Calculated properties

a-In-Zn-O (cation ratio In:Zn = 1:3), H atom (neighbours Zn at 1.73 Å (which has 4 O), Zn at 2.13 Å (5 O); nearest O at 2.12 and 2.66 Å) with the most spin in its sphere at interstitial H (charge 0; as H on metal; nearest metals Zn at 1.7 Å, Zn at 2.1 Å, Zn at 2.8 Å, Zn at 3.0 Å and Zn at 3.1 Å) | HSE06 on r2SCAN geometries (remark: a learned potential made the glass; the structure isn't a minimum in HSE06; this form is never the stable one in HSE06) | integrated s spin density within the atom's PAW sphere 0.256 electrons
a-Ga-Zn-O (cation ratio Ga:Zn = 1:5), O atom (bonded to 4 Zn; 3.44 Å from the defect) at interstitial H (charge -1; as H on metal; nearest metals Zn at 1.6 Å, Zn at 1.7 Å, Zn at 2.2 Å, Zn at 2.8 Å and Zn at 3.2 Å) | HSE06 on r2SCAN geometries (remark: such values missed their lab check; a learned potential made the glass; usually not the lowest form at this charge; includes a lasting rearrangement of the glass) | electric quadrupole coupling constant C_Q of the O-17 nucleus 1.87 MHz
(111) face of bare gold, ordered monolayer of the carboxylic acid C13H26O2 (R-COOH → RCOO* + ½ H2, R = dodecyl), 3.92 molecules per nm², 2 per cell | rev-vdW-DF2 (remark: this kind of calculation missed its lab check; such tilts were far too large; without the herringbone reconstruction) | tail tilt ⟨θ⟩ from the surface normal 49.5 °
(100)-oriented Si₀.₅Ge₀.₅ with a 2×1 surface whose dimer atoms each carry one Cl, etch step (*Ge)SiCl3 + *Ge-Cl → *Ge-*Ge + SiCl4(g), where the two that stay were already bonded before the step (SiCl4 leaving, with a neighbour's Cl; once the site has reacted with 2 HCl), at the Si that starts bonded to Cl at 2.03, Cl at 2.03, Cl at 2.04 and Ge at 2.43 Å, whose 2.43 Å bond breaks, 1.22 nm² cell | HSE06-D3(BJ)//r2SCAN+rVV10 with a ωB97M-V cluster correction (remark: r2SCAN+rVV10 missed its lab check on desorption; includes the strain of a crowded layer; may include the relief of strain in an etched pit; one random arrangement of the alloy) | reaction energy (products separated) 0.86 eV
amorphous In-Ga-Zn oxide (In:Ga:Zn = 1:2:1), Ga atom (bonded to 4 O; 3.81 Å from the defect) at an O vacancy holding two H (charge +2; as one H on metal and a hydroxyl; the missing O was bonded to 2 In, 1 Ga and 1 Zn; nearest metals Zn at 2.0 Å, Ga at 2.1 Å, In at 2.5 Å, In at 2.9 Å and Ga at 3.2 Å) | r2SCAN (remark: not checked against measurements; a learned potential made the glass; without the cell's charged background, about 0.2 eV higher per unit of positive charge; with the core hole its sign may differ) | initial-state Ga 1s binding energy relative to the average for gallium in the defect-free film -0.08 eV | ΔEB(Ga 1s, initial state) with respect to the same site in the defect-free cell -0.06 eV
gas-phase reaction [CaI2]2 → 2 CaI2 | a collision-limit estimate on ωB97M-V//PBE0-D3(BJ) (remark: not checked against measurements) | common logarithm of an upper bound on the high-pressure-limit rate constant in s⁻¹ at 200 °C -3.7 | common logarithm of an upper bound on the high-pressure-limit rate constant in s⁻¹ at 300 °C 0.0 | common logarithm of an upper bound on the high-pressure-limit rate constant in s⁻¹ at 400 °C 2.6
nickel volume diffusion in crystalline fcc copper | RPBE (remark: the same calculation in r2SCAN missed its lab check) | Ea (diffusion, incl. any defect formation) 1.98 eV
the gas-phase dissociation FCO → CF + O | r2SCAN-D4//ωB97X-D3(BJ) (remark: not checked against measurements) | dissociation energy at 0 K 7.12 eV